Computed values

DFT (LDA) predicts that a two-dimensional SiS monolayer with the SnS-type lattice (uniform P reversal, clamped lattice) (remark: not checked against measurements; the gap closes away from the polar form, so it's sensitive to the k-mesh) has a FE switching barrier height of 600.68 meV per 4-atom cell.

r2SCAN+rVV10 predicts that an SnS-type monolayer of PbSnSeTe (Sn and Te above, Pb and Se below) (uniform polarization reversal at fixed lattice) (remark: not checked against measurements) has a FE switching barrier height of 1.49 meV per 4-atom cell.